| compound | system | functional | remark | charge state of lowest formation energy over the whole Si band gap [e] |
|---|---|---|---|---|
| O vacancy near the SiO2/Si(001) interface (model 3) | 1.8 Å from interface 1 in a-SiO2, coordinated by 2 Si | TASK | one site in one model; shallow levels aren't counted | 0.00 |
| near-interface O interstitial in Si4O5N2/Si(001) | 2.3 Å into the Si from interface 1, bonded to 2 Si at charge 0 | TASK | one site in one model; shallow levels aren't counted | 0.00 |
| regular Si atom (as a self-trapping site) near the interface of HfO2/nitrided SiO2 on Si(001) | 1.1 Å into amorphous SiO2 from interface 3 (second SiO2/HfO2 interface), site bonded to 2 N and 2 O | HISS | one site in one model; shallow levels aren't counted | 0.00 |
| an O vacancy near the interface of Hf0.5Zr0.5O2/SiO2 on Si(001) | 3.6 Å into the amorphous Hf0.5Zr0.5O2 from interface 2, the first interface of SiO2 with Hf0.5Zr0.5O2, at a site bonded to 1 Hf + 3 Zr | HSE | one site in one model; shallow levels aren't counted; the defect moves or rebonds away from this site; a lower structure may be missing | 2 |